Task: estimate the DFT-HSE06 result for P42/nmc tetragonal ZrO$_2$ containing 3.12% silicon on the metal sites (zero stress, one Zr$_{31}$SiO$_{64}$ special quasirandom structure (SQS)) (remark: not checked against measurements).
Answer: calculated E$_{gap}$ (counting any defect levels) 5.7 eV

Q: What does r2SCAN+rVV10 give for the reaction [CH3O3S]* + MoCl5 → Cl* + [CH3O3S]MoCl4 at a full inhibitor layer of methanesulfonic acid (bound by MeSO3H + OH* → CH3SO3* + H2O; 3.4 per nm²) on a-SiO$_2$ (4.1 OH/nm²) (A = 1.45 nm² per cell) (remark: not checked against measurements; one patch of a glass that a learned potential made; the slab has a lower form)?
A: The adsorbed-product state energy with respect to the isolated reactants is -0.49 eV and the overall reaction energy, separated reactants to separated products is 0.29 eV.